Within r²SCAN, a (02-21) slab of lanthanum tungsten nitride in #161 is found to have a surface energy per unit area of 1.5 J/m^2.
Experimentally, Mg3TeO6 (R-3) has a density of 4.45 g/cm³ (single crystal, X-ray density, X-ray diffraction). Mg3TeO6 in R-3 was studied in r2SCAN+rVV10, where its theoretical density equals 4.50 g/cm3, its decomposition energy (negative if stable) equals -46 meV per atom and its cohesion energy equals 4.90 eV per atom.
YSb3Se6 in #11 was studied in HSE06 with spin-orbit coupling, where its calculated band-gap energy equals 0.9 eV.
When BaTiSi3O9 (P-6c2) is measured, the density is 3.68 g/cm³ (benitoite). Within r²SCAN, BaTiSi3O9 in P-6c2 is found to have a theoretical density of 3.66 g/cm3, a decomposition energy (negative if stable) of -21 meV per atom and a cohesion energy of 6.51 eV per atom.
Within HSE, Ag2HgSnTe2S2 in #5 is found to have a calculated minimum direct band gap of 0.65 eV and a calculated band gap with SOC of 0.55 eV.
A (1 0 1) slab of BaSrSb3 in #52 was studied in r²SCAN, where its r2SCAN-calculated energy of nondissociative adsorption of NH3 equals -0.82 eV.
Within r²SCAN, Zr5Co4Ni in #63 is found to have a theoretical density of 7.60 g/cm3, a decomposition energy (negative if stable) of 87 meV per atom, a cohesion energy of 5.46 eV per atom and a total density of states (TDOS) at EF of 0.73 per eV per atom.
Ni5GaAl2 in I4/mmm was studied in r²SCAN, where its theoretical density equals 7.60 g/cm3, its decomposition energy (negative if stable) equals 53 meV per atom, its cohesion energy equals 4.61 eV per atom and its total density of states (TDOS) at EF equals 0.60 per eV per atom.
TbB in #63 was studied in r2SCAN+D4, where its volume per atom equals 18 Å^3/atom.
Within r2SCAN+rVV10, LiIn5S8 in #216 is found to have a calculated band-gap energy of 1.2 eV.
Ba7Mg2Mn3V2O20 in #166 was studied in r2SCAN+U, where its highest magnetic moment on any atom equals 2.55 μ_B, its magnetization equals 0.00 T and its energy by which FM order is favored over the best competing order equals -17 meV per magnetic atom.
FeAlB in Cmcm was studied in r²SCAN, where its highest magnetic moment on any atom equals 1.54 μ_B, its magnetization equals 0.57 T, its abs((N_↑ − N_↓)/(N_↑ + N_↓)) at EF equals 20 % and its energy by which FM order is favored over the best competing order equals 33 meV per magnetic atom.
Within r²SCAN, TlTi4S8 in #166 is found to have a B0 of 29 GPa.
The point defect O_i in bismuth scandate in #161 was studied in the study of a defect (r2SCAN, against HSE06's band edges), where its ΔHf of the defect at EF = E_VBM + Eg/2 in its most favorable growth limit equals 1.24 eV and its interstitial E_f at EF = Eg/2 (elemental chemical potential) equals 0.14 eV.
CuCd2GaS4 in Pmn21 was studied in r²SCAN, where its formation energy from the elements equals -0.7 eV per atom.
Within HSE, In4Sb3P in #25 is found to have a calculated minimum direct band gap of 0.27 eV and a calculated band gap with SOC of 0.09 eV.